{"compound": "BiO8SbSc2", "space_group": "#65", "method": "DFT (PBEsol)", "θ_D from the mean sound velocity [K]": 525.1}
{"compound": "Al2As2BP", "space_group": "#71", "method": "DFT (PBEsol)", "θ_D from the mean sound velocity [K]": 368.5}
{"compound": "GeNaP", "space_group": "#186", "method": "DFT (PBEsol)", "θ_D from the mean sound velocity [K]": 347.2}
{"compound": "Ag2HfLiNaS4", "space_group": "#111", "method": "vdW-DF3-opt1", "θ_D from the mean sound velocity [K]": 166.0}
{"compound": "CN3NbTi3", "space_group": "#25", "method": "DFT (PBEsol)", "θ_D from the mean sound velocity [K]": 874.3}
{"compound": "Co3Ni2Pt3", "space_group": "#69", "method": "PET-OMat-S (machine-learned potential)", "θ_D from the mean sound velocity [K]": 377.1}
{"compound": "NbCu2", "space_group": "P6/mmm", "method": "hybrid DFT (HSE06)", "θ_D from the mean sound velocity [K]": 436.7}
{"compound": "ordered Ga0.25Al0.75N", "space_group": "#6", "method": "PET-OMAD-S (machine-learned potential)", "θ_D from the mean sound velocity [K]": 785.3}
{"compound": "Zr2AgCu", "space_group": "P4mm", "method": "hybrid DFT (HSE06)", "θ_D from the mean sound velocity [K]": 324.1}
{"compound": "CuGa2La", "space_group": "#166", "method": "DFT (PBEsol)", "θ_D from the mean sound velocity [K]": 309.3}
{"compound": "F7K3Mg2", "space_group": "#139", "method": "DFT (PBEsol)", "θ_D from the mean sound velocity [K]": 454.9}
{"compound": "Bi2CaZr", "space_group": "#166", "method": "DFT (PBEsol)", "θ_D from the mean sound velocity [K]": 197.1}
{"compound": "IrZr5", "space_group": "#65", "method": "DFT (PBEsol)", "θ_D from the mean sound velocity [K]": 243.2}
{"compound": "B2Mo", "space_group": "#59", "experiment": "B2Mo (phase not stated): Debye temperature = 534 K (calorimetric, low temperature, acoustic modes only convention, low-temperature heat capacity)", "method": "DFT (PBEsol)", "θ_D from the mean sound velocity [K]": 877.1}
{"compound": "Al2Ca2S5", "space_group": "#46", "method": "hybrid DFT (HSE06)", "θ_D from the mean sound velocity [K]": 402.4}
{"compound": "InAl3N2As2", "space_group": "P3m1", "method": "hybrid DFT (HSE06)", "θ_D from the mean sound velocity [K]": 407.0}